First-principles data

Task: estimate the HSE06 hybrid DFT result for Mg-site Cd (next to 4 Ir, 4 Mg and 3 Si) in Mg3Ir2ZnSi2 (magnesium iridium zinc silicide) [P3m1] (sublattice concentration 1/12).
Answer: electronic DOS in a window of about ±0.4 eV centered on the Fermi energy 0.199 states/eV per atom

Task: estimate the SevenNet-0 (machine-learned potential) result for Al1 Ga3 Mn3 O12 Y1 [R-3] (remark: not the ground state).
Answer: Hill-averaged shear modulus GH 88.86 GPa, polycrystalline Young's modulus (Hill) 229.0 GPa, highest phonon frequency at q = 0 for the cell used in the calculation 603.5 1/cm, mixing energy relative to YMn3Al4O12 and YMn3Ga4O12 in the Im-3 structure 1.117 meV atom⁻¹, Poisson's ratio (Voigt–Reuss–Hill average) 0.289 and longitudinal wave speed cL in a polycrystal 7.321 km s⁻¹

Q: What does HSE12s give for the (010) surface of Pd4BiAs3 [Imm2] (12.0 Å film)?
A: The E_vac − EF is 5.2 eV.

Task: estimate the DD-PBE0 result for BaTa6O16 (barium tantalum oxide) [Amm2].
Answer: computed max. energy gap near EF 4.058 eV and computed occupied-unoccupied gap 4.058 eV

Task: estimate the r2SCAN+rVV10 result for the (010) facet of Cs1 S1 Se2 V1 [P-1] (t_film = 13.1 Å).
Answer: net magnetic moment μ 0.3 μB per atom

Task: estimate the PET-OMat-S (machine-learned potential) result for TaNb4Se2S2 [C2/m].
Answer: E_f -0.8 eV/atom

Q: What does MS1 give for Al substituting for Ga in CaAg3Ga2 [P6/mmm] (1 in 12)?
A: The substitutional energy is -0.1 eV.

Q: What does DFT-LDA give for neutral interstitial F in SnSi11 (tin silicide) [C222] (24-site supercell, μ_Sn at the Sn-rich limit) (remark: doubtful: it includes the strain energy of another functional's geometry)?
A: The formation energy E_f is -2.3 eV.

Q: What does HSE06 hybrid DFT give for the (110) surface of CoCu2Al4 [C2/m] (7.9 Å film)?
A: The electronic DOS in a window of about ±0.2 eV centered on the Fermi energy is 0.298 states/eV per atom.

Q: What does r2SCAN+rVV10 give for a neutral Pt-on-Zn antisite in ScPt2Zn [I4/mmm] (32-atom cell, from the pure elements)?
A: The formation energy E_f is -0.2 eV.

Task: estimate the DFT (PBEsol) result for a neutral Pd vacancy defect (site 2 of 2) in PtPd4Se8 (platinum palladium selenide) [R-3m] (52-site supercell).
Answer: electronic DOS in a window of about ±0.4 eV centered on the Fermi energy 0.457 states/eV per atom

Task: estimate the MACE-MPA-0 (machine-learned potential) result for the (110) facet of ordered Ta2W0.5Mo2.5 [P4/mmm] (t_film = 6.8 Å).
Answer: γ_surf 2.8 J m-2

Q: What does DFT-LDA give for Se substituting for O (site 2 of 3) in CsLi2H3O3 [P21/m] (1 in 12) (remark: doubtful: it includes the strain energy of another functional's geometry)?
A: The substitutional energy is 3.2 eV.

Task: estimate the sX-LDA result for the (010) facet of Pb6 S5 Te1 [C2/m] (t_film = 12.8 Å).
Answer: VBM depth below vacuum 4.9 eV

Task: estimate the DFT-LDA result for MoPd5 intermetallic [Cmmm].
Answer: electronic DOS in a window of about ±0.4 eV centered on the Fermi energy 0.967 states/eV per atom

Task: estimate the DFT (PBEsol) result for a neutral Al vacancy in Sc2CuAl [P4/mmm] (32-atom cell, from the pure elements) (remark: doubtful).
Answer: formation energy E_f 2.1 eV

Q: What does r2SCAN meta-GGA give for neutral Zr on the Ti site (site 2 of 3) in ordered Zr0.625Ti0.375N [P2/m] (32-site supercell)?
A: The average displacement of first-nearest-neighbor atoms away from the defect site is 0.055 Å and the largest displacement magnitude among host-lattice atoms is 0.056 Å.

Task: estimate the r2SCAN meta-GGA result for AgAl6 intermetallic [C2/m].
Answer: electronic DOS in a window of about ±0.4 eV centered on the Fermi energy 0.343 states/eV per atom

Task: estimate the vdW-DF2 result for Al-site Te in rhombohedral perovskite BiAlO3 (sublattice concentration 1/8).
Answer: computed occupied-unoccupied gap 0.244 eV

Q: What does MACE-MPA-0+D3(BJ) (machine-learned potential) give for In4P3As [R3m]?
A: The E_f is -0.2 eV/atom.

Q: What does HISS give for ThOPo [P4/nmm]?
A: The computed band-gap energy is 1.4 eV.

Task: estimate the r2SCAN+D3(BJ) result for a free-standing 2D crystal of HfZrV2S8 (hafnium zirconium vanadium sulfide) [C2/m] (2L).
Answer: max. atomic spin moment ms 1.127 μ_B

Task: estimate the r2SCAN+D3(BJ) result for neutral S on the Ga site (next to 1 In and 3 S) in Ga2 In6 S1 Se7 [P3m1] (48-site supercell).
Answer: average displacement of first-nearest-neighbor atoms away from the defect site 0.302 Å and largest displacement magnitude among host-lattice atoms 0.624 Å

Task: estimate the HSEsol result for the (110) facet of ordered Hf0.5Ti0.5Ge2 [C2/m] (t_film = 8.9 Å).
Answer: E_vac − EF 4.4 eV

Task: estimate the r2SCAN meta-GGA result for the (101) facet of FeCo3Ga2 intermetallic [P4/mmm] (t_film = 5.4 Å).
Answer: E_vac − EF 4.2 eV

Q: What does HSE06 hybrid DFT give for a (110)-cut slab of FePd2Zn intermetallic (approx. thickness 8 Å, Ag instead of the outermost Zn)?
A: The net magnetic moment μ is 0.9 μB per atom.

Task: estimate the HSE06 hybrid DFT result for Bi-site Hf in B1 Bi1 O3 [P21/c] (sublattice concentration 1/8).
Answer: lattice parameter a 6.620 Å, lattice parameter b 5.041 Å, c lattice constant 8.288 Å, mean distance between the dopant and its 6 nearest neighbours 2.115 Å and relative variation of the volume per atom -2.277 %

Task: estimate the r2SCAN meta-GGA result for neutral Sc on the In site in ScIr2In intermetallic [Fm-3m] (32-site supercell).
Answer: average displacement of first-nearest-neighbor atoms away from the defect site -0.044 Å and largest displacement magnitude among host-lattice atoms 0.044 Å

Q: What does WC give for a neutral Cu vacancy defect in LiCuAl2Se4 (lithium copper aluminum selenide) [I-42m] (supercell size: 32 atoms, reference: pure elements) (remark: doubtful: it includes the strain energy of another functional's geometry)?
A: The formation energy E_f is 0.5 eV.

Q: What does DFT (PBEsol) give for Cu substituting for Ni in Y2NiZn [Fm-3m] (12.5% Cu)?
A: The electronic DOS in a window of about ±0.4 eV centered on the Fermi energy is 0.726 states/eV per atom.

Q: What does PET-OMat-S (machine-learned potential) give for the (100) facet of Fe5Co3 intermetallic [I4/mmm] (t_film = 7.9 Å)?
A: The γ_surf is 2.4 J m-2.

Q: What does optB88-vdW give for the (110) facet of NaSrAs (sodium strontium arsenide) [F-43m] (t_film = 10.1 Å)?
A: The conduction band minimum below the vacuum level is 2.9 eV.